## gaseous Ru(acac)2⁺, quartet, cation of: bis(acetylacetonato)ruthenium
ωB97X-D3(BJ) results
Hirshfeld charge on the Ru atom: 0.72 e
Hirshfeld charge on each acetylacetonato ligand: 0.14 e
Hirshfeld spin population on the Ru atom: 2.42
Hirshfeld spin population on each acetylacetonato ligand: 0.29